First-principles data

* reaction Ir(acac)3* → Ir(CH3C(O)CC(CH3)O)(acac)2* + H* on Ir(211) precovered with 5.5 NH per nm², 1.82 nm² cell, acac: acetylacetonate: harmonic transition-state theory on RPBE//rev-vdW-DF2 (remark: the layer rearranges into a higher form than its reference, and a lower one may exist; the search may have missed a lower arrangement of the layer; may be too fast, as any rise to the separated fragments isn't counted; the reactant is unbound in this method, so this means little) base-10 logarithm of the forward reaction rate constant in s⁻¹ at 200 °C 6.1, base-10 logarithm of the forward reaction rate constant in s⁻¹ at 300 °C 7.3, base-10 logarithm of the forward reaction rate constant in s⁻¹ at 400 °C 8.2